First-principles data

With MPB, on r2SCAN with the gap of HSE06, we obtain for Ca2ZnN2 [I4/mmm] a smallest centre-to-centre separation of a waveguide pair at λ = 1550 nm of 1565 nm.